Calculated properties

When ordered Ta0.25Nb0.75P in No. 5 is calculated with GGA-PBEsol, the average distance d_avg from Nb to the 6 nearest atoms is 2.520 Å and the average distance d_avg from Ta to the 6 nearest atoms is 2.520 Å.